{"compound": "ZnMg₅Se₄Te₂", "space_group": "P3m1", "method": "rSCAN", "remark": "doubtful: it includes the strain energy of another functional's geometry", "formation energy [eV/atom]": -1.19}
{"compound": "Hf₁₁Ru", "space_group": "Immm", "method": "rMS-RPBEl", "computed band gap [eV]": 0.00}
{"compound": "HgBiP", "space_group": "R3m", "method": "PBEsol", "shear modulus (Hill average) [GPa]": 10.84, "Young's modulus (Hill average) [GPa]": 28.69, "elastic constant C11 [GPa]": 54.29, "elastic constant C12 [GPa]": 25.96, "elastic constant C13 [GPa]": 16.22, "elastic constant C33 [GPa]": 31.20}
{"compound": "Mn₆NiBi₂", "space_group": "P-62m", "system": "ε_biax = -1% in the (10-10) plane", "method": "r²SCAN", "remark": "doubtful", "spin polarisation near the Fermi level [%]": 21.97}
{"compound": "AlNi₂Cu₅", "space_group": "C2/m", "method": "r²SCAN", "density of states within about 0.2 eV of the Fermi level [states/eV per atom]": 0.378}
{"compound": "GaP₅", "space_group": "C2/c", "system": "P = 6 GPa", "method": "LDA", "volume [Å³/atom]": 14.6}
{"compound": "AgCoNi₂", "space_group": "Imm2", "method": "PBEsol+DMFT", "largest lasting moment of a d shell in the paramagnet [μB]": 1.372, "largest instantaneous moment of a d shell [μB]": 1.763, "mass enhancement of the quasiparticles": 3.326}
{"compound": "Hf₂Ti₂IrCu", "space_group": "P4/mmm", "system": "ε_biax = -1.2% in the (001) plane", "method": "PET-OMat-S (machine-learned potential)", "volume [Å³/atom]": 17.0}
{"compound": "marcasite ferrous disulfide", "space_group": "Pnnm", "method": "GW (G0W0 from PBE)", "computed band gap [eV]": 0.86}
{"compound": "LuCu₆N₈", "space_group": "Fm-3m", "method": "r²SCAN", "density [g/cm³]": 5.874, "mean distance to the nearest neighbour [Å]": 1.915, "lattice constant a [Å]": 9.109, "mean distance from the N site to its 3 nearest neighbours [Å]": 1.886}
{"compound": "Pb₂CdS₂Se", "space_group": "Imm2", "system": "+0.75% shear, axes [001] and [100]", "method": "PBEsol", "electron effective mass [m_e]": 0.17}
{"compound": "MgAl2O4 spinel", "space_group": "Fd-3m", "system": "-1.5% uniaxial strain along [111]", "method": "HSE06", "remark": "doubtful: the k-mesh, or the interpolation on it, may be too coarse", "onset of strong absorption (10 per μm) [eV]": 7.644}
{"compound": "C₂H₆Se₆", "space_group": "P2₁/c", "method": "rVV10", "computed band gap [eV]": 0.35}
{"compound": "C₆H₈As₂", "space_group": "P2₁/c", "system": "P = 8 GPa", "method": "rVV10", "electron effective mass [m_e]": 0.67}
{"compound": "BaLaAlO₄", "space_group": "I4mm", "method": "PET-OMat-S (machine-learned potential)", "volume [Å³/atom]": 13.9}
{"compound": "BaPbZn2O2S2", "space_group": "P3m1", "method": "vdW-DF3-opt2", "electron effective mass [m_e]": 0.27}
{"compound": "C2H4N4", "space_group": "Cc", "method": "rVV10", "remark": "doubtful", "hole mass (harmonic mean over directions) [m_e]": 5.241}
{"compound": "Ca2PdAu3Cd2", "space_group": "P3m1", "method": "MACE-MPA-0 (machine-learned potential)", "bulk modulus [GPa]": 59}
{"compound": "BaCu2Ge", "space_group": "P63/mmc", "method": "HISS", "computed band gap [eV]": 0.00}
{"compound": "germanium carbide", "space_group": "P6₃/mmc", "method": "evGW0@r2SCAN", "computed smallest direct gap [eV]": 1.037}
{"compound": "copper(I) tetracyanoborate", "space_group": "P-43m", "method": "r²SCAN", "volume [Å³/atom]": 15.6}
{"compound": "Ag₂SnS₂Te", "space_group": "Cmc2₁", "system": "uniaxially strained by +1.5% along [100], zero transverse strain", "method": "AM05", "energy relative to the unstrained cell [meV/atom]": 1.304, "uniaxial stress, positive in tension [GPa]": 1.016}
{"compound": "Ti₂FeCo₉", "space_group": "P4/mmm", "method": "PBEsol+SOC", "computed band gap [eV]": 0.00}
{"compound": "GdPdAl", "space_group": "Pnma", "method": "PET-OMat-S (machine-learned potential)", "shear modulus (Hill average) [GPa]": 28.54, "Young's modulus (Hill average) [GPa]": 77.05, "Poisson's ratio (Hill average)": 0.350, "longitudinal speed of sound in a polycrystal [km/s]": 3.975, "transverse speed of sound in a polycrystal [km/s]": 1.910, "elastic Debye temperature [K]": 233.4}